{"compound": "monoclinic AuGe2As3", "space_group": "Cc", "method": "r2SCAN+rVV10", "compression modulus [GPa]": 71}
{"compound": "trigonal Hf6CN2", "space_group": "P-31m", "method": "DFT-PBEsol", "compression modulus [GPa]": 168}
{"compound": "orthorhombic MgP2", "space_group": "Pna2_1", "method": "DFT-r2SCAN", "compression modulus [GPa]": 59}
{"compound": "rhombohedral NbNi", "space_group": "R-3m", "method": "DFT-r2SCAN", "compression modulus [GPa]": 208}
{"compound": "triclinic Ca8Zn4Ge5Si3O28", "space_group": "P1", "method": "r2SCAN+rVV10", "compression modulus [GPa]": 82}
{"compound": "tetragonal Y2CoAl8", "space_group": "P4/mmm", "method": "DFT-r2SCAN", "compression modulus [GPa]": 93}
{"compound": "orthorhombic TcCo2In8", "space_group": "Cmmm", "method": "DFT-r2SCAN", "compression modulus [GPa]": 77}
{"compound": "cubic Ir7Sn", "space_group": "Fm-3m", "method": "DFT-r2SCAN", "compression modulus [GPa]": 330}
{"compound": "LiUF5", "space_group": "I41/a", "method": "r2SCAN+rVV10", "compression modulus [GPa]": 87}
{"compound": "Ti2ON", "space_group": "P4/mmm", "method": "DFT-r2SCAN", "compression modulus [GPa]": 255}
{"compound": "hexagonal Ti2CP", "space_group": "P6_3/mmc", "method": "DFT-r2SCAN", "compression modulus [GPa]": 194}
{"compound": "orthorhombic Al4CO4 (aluminum tetraoxycarbide)", "space_group": "Cmc2_1", "method": "r2SCAN+rVV10", "compression modulus [GPa]": 139}
{"compound": "tetragonal Y5CuTe4", "space_group": "I4/m", "method": "r2SCAN+rVV10", "compression modulus [GPa]": 62}
{"compound": "monoclinic Er3Rh7P4", "space_group": "C2/m", "method": "DFT-r2SCAN", "compression modulus [GPa]": 182}
{"compound": "orthorhombic NiSeO4 (nickel selenate)", "space_group": "Cmcm", "method": "DFT-r2SCAN", "compression modulus [GPa]": 86}
{"compound": "trigonal NaZn2F6", "space_group": "P-31m", "method": "DFT-r2SCAN", "compression modulus [GPa]": 46}